{"compound": "In3GaSb4", "space_group": "P-43m", "method": "PET-OMat-S (machine-learned potential)", "modulus of rigidity (Hill average) [GPa]": 18.44, "Young's modulus (Voigt–Reuss–Hill average) [GPa]": 47.41, "elastic modulus C11 [GPa]": 52.30, "elastic modulus C12 [GPa]": 29.00, "elastic modulus C44 [GPa]": 25.10, "VRH Poisson's ratio": 0.285}
{"compound": "trigonal ScTaP2", "space_group": "P-3m1", "system": "+3% biaxial strain in the (0001) plane, other dimensions held", "method": "PBEsol", "mean density of states in a window of roughly ±0.2 eV centred on EF [states/eV per atom]": 0.343, "strain energy Es [meV atom⁻¹]": 26.76, "mean in-plane normal stress in the tension-positive convention [GPa]": 8.085}
{"compound": "hexagonal In2NP", "space_group": "P-6m2", "method": "optB88-vdW", "remark": "doubtful", "mean density of states in a window of roughly ±0.2 eV centred on EF [states/eV per atom]": 0.215}
{"compound": "tetragonal Ba2ZrTiO6", "space_group": "P4/mmm", "system": "+2.4% biaxial strain in the (001) plane", "method": "rigid-ion Morse (force field)", "strain energy Es [meV atom⁻¹]": 15.25, "mean in-plane normal stress in the tension-positive convention [GPa]": 7.019}